atomic F adsorbate on the Si termination of NbSi$_{2}$(10-12) after preadsorption of Cl to an areal density of 5.2 atoms/nm², surface cell area 1.53 nm²; optB88-vdW//rev-vdW-DF2 (remark: the same calculation in rev-vdW-DF2 missed its lab check on clean surfaces); adsorption energy ΔE$_{ads}$ (exothermic negative): -5.27 eV; weakening of adsorption relative to the clean surface (positive if weaker): -0.13 eV
β-Ga$_{2}$O$_{3}$(010) with no adsorbed species, band of the antisymmetric Mo-O stretch of O bonded to Ga and Mo (mixed with the Ga-O stretch of O bonded to Ga and Mo; one mode per cell) at the reacting site after the step MoO2Cl2 → MoO2Cl* + Cl*, cell area 1.4 nm²; rev-vdW-DF2 (remark: such values missed their lab check in r2SCAN+rVV10; other bonds also changed, which the equation doesn't show; the product may have lower forms); harmonic frequency: 806 cm-1
non-crystalline In–Ga–Zn oxide with [In]:[Ga]:[Zn] = 1:3:6, O atom (bonded to 1 In, 1 Ga and 2 Zn; 3.54 Å from the defect) at interstitial H (charge -1; as a hydroxyl; nearest metals Ga at 2.5 Å, Zn at 2.5 Å, In at 3.0 Å, In at 3.0 Å and Ga at 3.0 Å); r2SCAN meta-GGA (remark: such values missed their lab check; a learned potential made the glass; it may ionize in a larger cell; metals trap two of the electrons, and in HSE06 such forms are almost never as stable as charge +1; the sign means little, as η is near 1); ¹⁷O quadrupole coupling C_Q (eQV_zz/h): 4.53 MHz; EFG tensor asymmetry: 0.93
cubic GaAs, copper-for-gallium substitution paired with a tellurium-for-arsenic substitution, charge -1, atom: As with 1 Cu at 2.34 Å and 3 Ga at 2.42 Å, 2.3 Å from the defect; HSE06 ΔSCF on r2SCAN geometries (remark: such values missed their lab check; one k-point can split like atoms by about 0.3 eV); As 3d XPS chemical shift relative to the defect-free host: -0.72 eV
perovskite CaTiO3 with 1 C for Ti in 8 formula units, stress-free, space group P1, pseudocubic axes a ≤ b ≤ c, single domain at 0 K and fixed strain; DFT (PBEsol) (remark: the same calculation in r2SCAN+rVV10 missed its lab check; seems to include a switch that may be irreversible; the cell is polar, so this may be a frozen ferroelectric's response; r2SCAN+rVV10 overestimates undoped CaTiO3's permittivity); dielectric constant along c between fields of ±1 MV/cm: 111; P$_{ind}$ (1 MV/cm, c axis, stiffer polarity): 6.81 μC/cm2; energy-storage density W at E = 1 MV/cm (E ∥ c, stiffer polarity): 3.08 J/cm³; change in c-axis polarization on applying 1 MV/cm along c with the softer polarity: 12.71 μC/cm2; stored energy density at 1 MV/cm along c (softer field polarity): 5.01 J/cm³
Si0.5Ge0.5(100), with OH on each dimer's Si and H on its Ge, on alternate sides of the row, N atom (in C8H26N4Sn; bonded to H, 2 C and Sn; donating an H bond to O; N-C 1.47 Å, N-Sn 2.44 Å) of reacted Sn(NMe2)4 (turned into C8H26N4Sn (with H2 from the slab, on Ge)), coverage 0.82 per nm²; r2SCAN+rVV10 (remark: one random arrangement of the alloy; other products may be lower); nitrogen–hydrogen bond length: 1.02 Å; donated H-bond length (H···O): 2.18 Å; vertical position with respect to the top non-H surface atom prior to adsorption: 1.2 Å
bare AlN(10-10), surface Al atom (bonded to 3 N, and to N of the adsorbate; level with the adsorbate-free surface's top heavy atom) beside reacted SiH3(NMe2) (split into C2H8NSi (on Al and N) and H (on Al)), coverage 1.08 per nm²; r2SCAN on r2SCAN+rVV10 geometries (remark: other products may be lower); Bader effective charge of aluminum in the ground state: 2.39 e; Bader atomic charge q(Al) in the core-hole final state, hole charge counted: 2.68 e
5-fold site of α-AlF$_{3}$(01-12), ligand transfer F* + AlCl(CH3)2 → Cl* + AlF(CH3)2, which hands Cl to a top Al atom (originally bonded to 5 F; already with 1 Cl in place of as many F), 1.92 nm² surface cell; r2SCAN+rVV10 (remark: not checked against measurements; other bonds change too); adsorption energy before reaction (negative if bound): -1.89 eV